First-principles data

LDA run on ZrTiTa2N4 (space group No. 25), -2% biaxial strain in the (001) plane finished: DOS within ~0.2 eV of E_F = 0.356 states/eV per atom
r2SCAN run on ZrRuCo4 (space group No. 216), +1% biaxial strain in the (001) plane finished: DOS within ~0.2 eV of E_F = 0.971 states/eV per atom, DOS spin polarization near E_F = -51.24 %, largest local magnetic moment (spin contribution) = 1.749 μB
PBEsol+SOC run on LuN2 (space group No. 225) finished: DOS within ~0.2 eV of E_F = 1.264 states/eV per atom
r2SCAN run on HfNi2Al5 (space group I4/mmm), -4.5% biaxial strain in the (001) plane finished: DOS within ~0.2 eV of E_F = 0.254 states/eV per atom, strain energy E_s = 53.39 meV atom⁻¹, mean in-plane stress (negative in compression) = -14.26 GPa
HSE06 run on GaPbBi2 (space group No. 225) (remark: doubtful) finished: DOS within ~0.2 eV of E_F = 0.559 states/eV per atom, average electron speed at the Fermi level = 10.82 10⁵ m/s
r2SCAN run on CoNi5Cu4 (space group No. 123), -1.6% uniaxial strain along [100] (remark: doubtful: the average over energy may be far from the value at the Fermi level itself, and can even change the other way) finished: DOS within ~0.2 eV of E_F = 0.885 states/eV per atom
vdW-DF-cx run on titanium ditelluride (space group No. 194) finished: DOS within ~0.2 eV of E_F = 0.523 states/eV per atom
PBEsol run on Fe5Te4 (space group No. 87) finished: DOS within ~0.2 eV of E_F = 0.814 states/eV per atom, DOS spin polarization near E_F = -21.99 %, largest local magnetic moment (spin contribution) = 2.312 μB
BLYP run on V6Ga2C (space group No. 139) finished: DOS within ~0.2 eV of E_F = 0.863 states/eV per atom
r2SCAN-L run on Pd6SbTe2 (space group No. 107), at 5 GPa finished: DOS within ~0.2 eV of E_F = 0.552 states/eV per atom
PBEsol run on Nb3Mo3PbGe (space group No. 146) finished: DOS within ~0.2 eV of E_F = 0.442 states/eV per atom
r2SCAN run on GaBSi4Sb2 (space group No. 82) finished: DOS within ~0.2 eV of E_F = 0.030 states/eV per atom
HSE06 run on LaCu2Ga (space group No. 194) finished: DOS within ~0.2 eV of E_F = 0.561 states/eV per atom
r2SCAN+rVV10 run on Mo5Fe3Ni2 (space group No. 8), at 10 GPa finished: DOS within ~0.2 eV of E_F = 0.834 states/eV per atom, DOS spin polarization near E_F = -16.35 %, largest local magnetic moment (spin contribution) = 2.730 μB
r2SCAN run on Ca2RhAlO6 (space group No. 12) finished: DOS within ~0.2 eV of E_F = 0.312 states/eV per atom, DOS spin polarization near E_F = -92.62 %, largest local magnetic moment (spin contribution) = 0.999 μB
MS-B86bl run on Hf3Ni3Ge2Si (space group P-62m), +2.4% biaxial strain in the (10-10) plane finished: DOS within ~0.2 eV of E_F = 0.473 states/eV per atom